At the r2SCAN+U level, TiO (P-62m) shows a heat of formation of -2.61 eV/atom. As measured, TiO (phase not stated) has a formation enthalpy of -518.8 kJ/mol (298 K).
At the rev-vdW-DF2 level, trigonal germanium ditelluride (P-3m1, #164) shows a heat of formation of 0.01 eV/atom.
According to PBEsol, orthorhombic Nb2ZrSc3N6 (Cmcm, #63) has a heat of formation of -1.88 eV/atom.
According to r2SCAN+D4, monoclinic mercury(II) metavanadate (C2/m, #12) has a heat of formation of -2.07 eV/atom.
According to r2SCAN, cubic Ta3ScC4 (Pm-3m, #221) has a heat of formation of -0.78 eV/atom.
According to r2SCAN, Ti2Fe2Ir2ZnSi (P-4m2) has a heat of formation of -0.59 eV/atom.
At the r2SCAN level, monoclinic GaInTeSe4 (Cc, #9) shows a heat of formation of -0.44 eV/atom.
At the r2SCAN level, Ta4CrSi3 (I4/mcm) shows a heat of formation of -0.58 eV/atom.
At the r2SCAN level, trigonal Mg7ScN2 (P-3m1, #164) shows a heat of formation of -0.62 eV/atom.
According to r2SCAN, monoclinic Zr3Sm2O9 (C2, #5) has a heat of formation of -3.73 eV/atom.
At the r2SCAN level, hexagonal Co3MgGe2 (P6/mmm, #191) shows a heat of formation of -0.02 eV/atom.
At the HSE06+D3 level, PbSnTeSe (R3m) shows a heat of formation of -0.44 eV/atom.
According to r2SCAN, rhombohedral TaAl2NaN4 (R-3m, #166) has a heat of formation of -1.25 eV/atom.
At the r2SCAN level, tetragonal AlZn2Ti (P4/mmm, #123) shows a heat of formation of -0.36 eV/atom.
At the PBEsol level, hexagonal In2Au3Pr (P63/mmc, #194) shows a heat of formation of -0.54 eV/atom.
According to HSE06, trigonal Al8C5S2 (P-3m1, #164) has a heat of formation of -0.43 eV/atom.
According to r2SCAN, Mg3B4O (R-3m) has a heat of formation of -0.87 eV/atom.
At the r2SCAN level, hexagonal InMg2N (P63/mmc, #194) shows a heat of formation of -0.56 eV/atom.
According to r2SCAN, orthorhombic In2Ba2BrF3 (Cmcm, #63) has a heat of formation of -2.79 eV/atom.
According to r2SCAN, tetragonal barium carbide (I4/mmm, #139) has a heat of formation of -0.09 eV/atom. In the lab, BaC2 (I4/mmm) shows a formation enthalpy of -74.9 kJ/mol (298.15 K).
According to r2SCAN, FeBeB (Cmcm) has a heat of formation of -0.22 eV/atom.
According to r2SCAN, cubic lutetium oxyhydride (F-43m, #216) has a heat of formation of -2.47 eV/atom.
According to r2SCAN, Si12C13P (I-4) has a heat of formation of -0.23 eV/atom.
According to HSE06, orthorhombic scandium(III) selenide (Fddd, #70) has a heat of formation of -1.94 eV/atom.
According to r2SCAN+rVV10, cubic GaRu2Ge (Fm-3m, #225) has a heat of formation of -0.32 eV/atom.
At the r2SCAN+rVV10 level, NaInO2 (R-3m) shows a heat of formation of -1.94 eV/atom.
According to r2SCAN, tetragonal GaCoRe2Ge4 (P-4n2, #118) has a heat of formation of 0.08 eV/atom.
According to HSE06+D3, orthorhombic BiSbS3 (Pnma, #62) has a heat of formation of -0.36 eV/atom.
At the r2SCAN level, YbRh3Ga2 (P6/mmm) shows a heat of formation of -0.75 eV/atom.
At the r2SCAN level, Pm5Ni2 (C2/c) shows a heat of formation of -0.20 eV/atom.
According to r2SCAN, cubic Ta4InBa3O12 (Im-3m, #229) has a heat of formation of -2.96 eV/atom.
According to r2SCAN, Ni5Si3 (Amm2) has a heat of formation of -0.40 eV/atom.